First-principles data

low-cristobalite SiO₂(101) (single-silanol coverage: 4.9 nm⁻²), band of the antisymmetric deformation of CH3 bonded to Si (6 modes per cell) at the reacting site before the step O-SiMe3* + ZrCp(NMe2)3 → O-Zr(C5H5)(NMe2)2* + SiMe3(NMe2) (earlier: SiMe3(NMe2) binds at O-H and loses NMe2 as HNMe2), 1.6 nm² supercell; PBEsol (remark: not checked against measurements; rough, from few k-points); sum of the two in-plane components of the infrared intensity per cell 6.0 km/mol